Relaxed structures from a DFT study of Ti on Si's site next to a vacancy of C in SiC (P63mc); 4H polytype, on the C site with 4 Si at 1.88 to 1.90 Å and the Si site with 4 C at 1.88 to 1.89 Å

They can include metastable forms, forms that only their symmetry keeps from distorting, and reference structures, such as a clean host or a free molecule. Many lattices were held, and may come from another functional. Learned potentials proposed many of the starting structures, and made any amorphous part.

A supercell with the defect (79 C, 79 Si and 1 Ti atoms, charge +2), relaxed in r2SCAN:
159
Lattice="-6.1558 10.6622 0 7.6948 -2.6655 -10.0772 -12.3116 -5.3311 0" pbc="T T T"
Si -4.614 -7.992 -10.076
Si -6.154 -5.323 -10.075
Si -3.083 -5.33 -10.074
Si -0.016 -5.317 -10.061
Si -4.618 -2.672 -10.076
Si -1.54 -2.668 -10.073
Si 1.543 -2.64 -10.067
Si 4.62 -2.636 -10.068
Si -9.23 0.001 -10.074
Si -6.169 -0.017 -10.071
Si -3.078 -0.026 -10.066
Si 0.014 -0.008 -10.071
Si 3.081 0.009 -10.076
Si -4.708 2.583 -10.05
Si -1.449 2.587 -10.051
Si -7.707 2.655 -10.071
Si 1.552 2.658 -10.07
Si 4.615 2.663 -10.075
Si 0.019 5.349 -10.062
C -6.156 -5.328 -8.185
C -3.079 -5.33 -8.184
C -7.695 -2.664 -8.186
C -4.617 -2.667 -8.185
C -1.54 -2.666 -8.185
C 1.536 -2.659 -8.188
C 4.619 -2.659 -8.188
C -9.23 0.001 -8.189
C -6.152 -0.002 -8.186
C -3.079 -0.005 -8.185
C -0.003 0.003 -8.19
C 3.076 0.004 -8.189
C -10.77 2.667 -8.189
C -7.691 2.668 -8.189
C -4.599 2.672 -8.199
C -1.557 2.673 -8.199
C 1.536 2.67 -8.19
C -6.16 5.334 -8.185
C -3.078 5.332 -8.186
C 0.005 5.335 -8.187
Si -4.619 -6.22 -7.561
Si -6.157 -3.554 -7.557
Si -3.08 -3.555 -7.556
Si -0.001 -3.548 -7.554
Si -7.697 -0.891 -7.554
Si -4.618 -0.899 -7.55
Si -1.538 -0.893 -7.553
Si 1.541 -0.885 -7.553
Si 4.615 -0.883 -7.558
Si -9.236 1.776 -7.557
Si -6.17 1.767 -7.555
Si -3.078 1.762 -7.55
Si 0.014 1.77 -7.554
Si 3.08 1.778 -7.555
Si -7.699 4.444 -7.555
Si 1.544 4.447 -7.553
Si -4.62 4.457 -7.558
Si -1.535 4.459 -7.558
Si -3.078 7.118 -7.57
Si 0.002 7.115 -7.556
C -7.699 -6.22 -5.661
C -9.236 -3.553 -5.662
C -6.156 -3.556 -5.651
C -3.079 -3.556 -5.651
C -10.772 -0.887 -5.663
C -7.694 -0.889 -5.661
C -1.54 -0.889 -5.661
C 1.537 -0.886 -5.662
C -12.313 1.776 -5.665
C -9.231 1.775 -5.664
C -6.15 1.776 -5.667
C -3.08 1.776 -5.666
C -0.006 1.781 -5.667
C -10.774 4.439 -5.662
C -7.693 4.44 -5.66
C -4.619 4.441 -5.668
C -1.539 4.442 -5.668
C -6.156 7.108 -5.662
C -3.08 7.109 -5.671
C -4.616 -0.896 -5.646
Si -6.159 -5.339 -5.062
Si -9.233 5.325 -5.061
Si -7.7 -2.664 -5.042
Si -4.617 -2.675 -5.044
Si -1.533 -2.664 -5.042
Si -9.233 -0.001 -5.039
Si -6.157 -0.001 -5.039
Si -3.074 0 -5.037
Si -0.001 0.001 -5.039
Si 3.074 0.002 -5.04
Si -10.772 2.657 -5.046
Si -7.694 2.662 -5.043
Si -4.615 2.667 -5.039
Si -1.541 2.668 -5.038
Si 1.539 2.669 -5.04
Si -6.154 5.333 -5.042
Si -3.078 5.334 -5.045
Si 0.001 5.331 -5.04
Si -4.615 7.998 -5.042
Si -1.541 7.992 -5.045
C -10.775 -2.667 -3.151
C -12.313 -0.003 -3.152
C -6.153 0.002 -3.151
C -3.078 0.004 -3.151
C -13.853 2.659 -3.154
C -10.772 2.656 -3.153
C -7.69 2.659 -3.154
C -4.617 2.666 -3.152
C -1.541 2.666 -3.153
C -6.155 5.33 -3.151
C -3.08 5.33 -3.155
C -7.69 7.995 -3.15
C -4.614 7.996 -3.152
C -9.233 -5.333 -3.149
C -7.698 -2.669 -3.15
C -4.616 -2.677 -3.081
C -9.232 -0.004 -3.149
C 0 0.001 -3.15
C -12.321 5.313 -3.143
C -9.223 5.314 -3.143
Si -10.773 6.175 -2.641
Si -10.773 -4.442 -2.522
Si -7.705 -4.441 -2.532
Si -12.313 -1.779 -2.52
Si -9.241 -1.778 -2.519
Si -6.184 -1.759 -2.52
Si -3.046 -1.757 -2.52
Si -13.852 0.881 -2.524
Si -10.774 0.876 -2.521
Si -7.696 0.885 -2.519
Si -4.615 0.893 -2.518
Si -1.535 0.894 -2.517
Si -12.314 3.526 -2.534
Si -9.23 3.527 -2.534
Si -15.388 3.551 -2.523
Si -6.153 3.553 -2.523
Si -3.077 3.555 -2.521
Si -7.682 6.223 -2.533
Si -4.613 6.22 -2.524
Si -6.146 8.888 -2.52
C -10.763 -4.44 -0.626
C -12.31 -1.776 -0.624
C -9.239 -1.779 -0.624
C -6.206 -1.734 -0.639
C -13.85 0.886 -0.627
C -10.773 0.881 -0.624
C -7.7 0.895 -0.624
C -4.616 0.899 -0.625
C -1.531 0.9 -0.622
C -12.298 3.539 -0.636
C -9.246 3.542 -0.637
C -15.381 3.554 -0.625
C -6.16 3.559 -0.627
C -3.077 3.558 -0.625
C -13.828 6.23 -0.633
C -7.716 6.235 -0.633
C -4.622 6.223 -0.627
C -9.178 8.931 -0.641
C -6.145 8.888 -0.625
Ti -10.767 7.834 -0.14
